First-principles data

## cubic ordered Rb₀.₅K₀.₅CuH₂ (F-43m)
r2SCAN results
enthalpy of formation: -0.1 eV/atom

## monoclinic ReS₂Te₂W (Cm)
vdW-DF-cx results
remark: doubtful: it includes the strain energy of another functional's geometry
enthalpy of formation: -0.4 eV/atom

## InAl5Te3Se3 (Cm)
optB88-vdW results
remark: doubtful: it includes the strain energy of another functional's geometry
enthalpy of formation: -0.6 eV/atom

## monoclinic CoGe₄Ir₂PtSi₄ (P2/m)
mBEEF results
enthalpy of formation: -0.3 eV/atom

## trigonal ordered Ba₀.₅Ca₀.₅ZnSn (P-3m1)
r2SCAN results
remark: doubtful: it includes the strain energy of another functional's geometry
enthalpy of formation: -0.6 eV/atom

## tetragonal AlB₃Co₈ (P422)
MACE-MPA-0 (machine-learned potential) results
enthalpy of formation: -0.1 eV/atom

## TiRhCuSn (F-43m)
optB86b-vdW results
remark: doubtful: it includes the strain energy of another functional's geometry
enthalpy of formation: -0.5 eV/atom

## tetragonal Ag₆Al (I4/mmm)
vdW-DF3-opt2 results
remark: doubtful: it includes the strain energy of another functional's geometry
enthalpy of formation: 0.0 eV/atom